vdW-DF3-opt1 gives tetragonal AgScTe2 (I-42d, #122) a calculated smallest direct gap of 1.590 eV.
DFT-r2SCAN predicts that tetragonal Nb3Pt4 (I4/mmm, #139) has an E_f of -0.7 eV/atom.
DFT-PBEsol gives tetragonal SrPdCuAsSb (P4/nmm, #129) a c44 of 27.95 GPa, a Poisson's ratio (Voigt–Reuss–Hill average) of 0.351, a longitudinal sound velocity v_l (polycrystalline) of 4.072 km/s, a v_t (polycrystal) of 1.953 km/s and an elastic Debye temperature θ_D of 239.2 K.
DFT-r2SCAN predicts that monoclinic Ti2InTe4 (P2/m, #10) has a B_0 of 28 GPa.
revTPSS gives tetragonal Rh2Ni3 (I4/mmm, #139) (remark: doubtful) a cell volume per atom of 12 Å^3/atom.
DFT-HSE06 predicts that trigonal HfTi3Si2C6 (P3m1, #156) (remark: doubtful: it includes the strain energy of another functional's geometry) has an E_f of -0.2 eV/atom.
DFT (LDA) gives triclinic PSnF7 (P-1, #2) a cell volume per atom of 11 Å^3/atom.
PET-OMat-S (machine-learned potential) gives orthorhombic Cu3Ag (Pmmn, #59) a lowest zone-center optical phonon frequency (negative if imaginary) of 71.52 1/cm.
HSE12s predicts that fcc Ir (Fm-3m) has a density of electronic states g(E) within roughly 0.2 eV on either side of the Fermi level of 0.650 states/eV per atom and a mean magnitude of the group velocity on the Fermi surface of 10.43 10⁵ m/s.
MACE-MPA-0 (machine-learned potential) gives Ti7Mo6 (R-3m) (-0.75% biaxial strain in the (0001) plane) a cell volume per atom of 17 Å^3/atom.
DFT-r2SCAN gives hexagonal CoPtSi (P63/mmc, #194) a calculated density of 12.66 g/cm^3, a ⟨d_NN⟩ of 2.410 Å, a lattice constant a of 3.957 Å, a c lattice constant of 5.459 Å and a mean bond length between the Pt site and its 14 nearest neighbours of 2.671 Å.
DFT-PBEsol gives δ-Pd2Al3 (P-3m1, #164) (+1% axial strain in the [1-100] direction) a density of electronic states g(E) within roughly 0.2 eV on either side of the Fermi level of 0.232 states/eV per atom, a strain energy of 0.826 meV per atom and a uniaxial stress (tension positive) of 1.687 GPa.
DFT-HSE06 predicts that YbScRh2Te2 (P-4m2) has a density of electronic states g(E) within roughly 0.2 eV on either side of the Fermi level of 0.375 states/eV per atom.
GW (G₀W₀@PBEsol) gives triclinic C7H6N4Te3 (P-1, #2) a calculated bandgap energy of 2.3 eV.
SevenNet-0 (machine-learned potential) predicts that tetragonal BaCdAsF (P4/nmm, #129) (fixed BaCdSbF cell) (remark: without LO-TO splitting) has a maximum zone-center phonon frequency (no LO-TO splitting) of 211 1/cm.
DFT-r2SCAN gives wolframite InNbO4 (-0.8% axial strain in the [100] direction) (remark: doubtful) a hole effective mass (harmonic mean over directions) of 1.998 m_0.
DFT-HSE06 gives monoclinic Cs4Pd2Te3Se (C2/m, #12) (Cm ordered phase, 0% dissimilar pairs) a calculated density of 5.387 g/cm^3, a ⟨d_NN⟩ of 2.925 Å, a lattice constant a of 14.05 Å, a b of 8.052 Å, a c lattice constant of 13.15 Å and a conventional unit cell angle β of 90.37 °.
DFT-r2SCAN predicts that Ni3Sn-type Ni3In (-2.4% strain along [0001], no Poisson relaxation) has a density of electronic states g(E) within roughly 0.2 eV on either side of the Fermi level of 0.792 states/eV per atom, a spin polarization ratio near the Fermi energy of -59.79 %, a maximum site-projected spin moment of 0.305 μ_B, a strain energy of 7.458 meV per atom and a uniaxial stress (tension positive) of -8.214 GPa.
DFT-r2SCAN gives cubic Ti6NiPt (Pm-3, #200) a cell volume per atom of 15 Å^3/atom.
DFT-HSE06 predicts that tetragonal PuPd2Si2 (I4/mmm, #139) ((110)-plane biaxial strain: +1.6%) has a net magnetization of 0.0 μB per atom.
DFT (LDA) gives cubic NaBaHgSb (F-43m, #216) (remark: without LO-TO splitting) a maximum zone-center phonon frequency (no LO-TO splitting) of 128 1/cm.
HSEsol gives cubic NaVBr6 (F-43m, #216) a calculated bandgap energy of 1.1 eV.
PET-OMat-S (machine-learned potential) gives CoHfF6 (R-3) a c44 of 49.09 GPa, a Poisson's ratio (Voigt–Reuss–Hill average) of 0.160, a longitudinal sound velocity v_l (polycrystalline) of 4.098 km/s, a v_t (polycrystal) of 2.606 km/s and an elastic Debye temperature θ_D of 335.0 K.
HSE06+D3(BJ) gives orthorhombic C2H10N2O5 (P21212, #18) (pressure: 8 GPa) (remark: without LO-TO splitting) a maximum zone-center phonon frequency (no LO-TO splitting) of 3380 1/cm.
DFT-HSE06 gives orthorhombic Sr2LiAgIn4Si2 (Amm2, #38) a density of electronic states g(E) within roughly 0.2 eV on either side of the Fermi level of 0.166 states/eV per atom.
DFT-r2SCAN gives monoclinic Ti5Ge2Si3 (P2/m, #10) (pressure: 1.5 GPa) (remark: doubtful) a density of electronic states g(E) within roughly 0.2 eV on either side of the Fermi level of 0.484 states/eV per atom.
DFT-r2SCAN gives zinc-blende SiGe (F-43m, #216) a Poisson's ratio (Voigt–Reuss–Hill average) of 0.198, an empirical Vickers hardness estimate of 9.709 GPa, a longitudinal sound velocity v_l (polycrystalline) of 6.591 km/s, a v_t (polycrystal) of 4.047 km/s and an elastic Debye temperature θ_D of 479.7 K.
DFT-r2SCAN predicts that TlCuO (P21/m) has a cell volume per atom of 19 Å^3/atom.
DFT-PBEsol gives monoclinic NiBiF5 (C2/c, #15) (AFM ↑↓↑↓) a net magnetization of 0.0 μB per atom.
DFT-PBEsol predicts that monoclinic La8Au2Ag (C2/m, #12) has a density of electronic states g(E) within roughly 0.4 eV on either side of the Fermi level of 1.060 states/eV per atom.
DFT-HSE06 gives Cd5S3Te2 (Imm2) (+0.75% biaxial strain in the (010) plane) a calculated bandgap energy of 1.1 eV. In experiments on CdS0.6Te0.4 (alloy), the optical gap is 1.54 eV (film, direct allowed transition, Tauc plot).
DFT-PBEsol gives trigonal CaYPd2Sn2 (P-3m1, #164) an E_f of -0.9 eV/atom.